| Compound | Case | Theory | Remark | Result |
|---|---|---|---|---|
| dissociation of adsorbed CpH into adsorbed Cp and H on Mo(111) | - | optB88-vdW//rev-vdW-DF2 | the same calculation in rev-vdW-DF2 missed its lab check | forward activation barrier from the adsorbed reactant 0.51 eV; TS energy vs. gas-phase reactant -1.72 eV |
| reaction HCOOH* → HCO* + OH* on Ru(0001) precovered with 1.3 (EtCp) per nm² | supercell area of 1.59 nm² | optB88-vdW//rev-vdW-DF2 | the same calculation in rev-vdW-DF2 missed its lab check on clean surfaces' barriers | forward activation barrier from the adsorbed reactant 0.17 eV |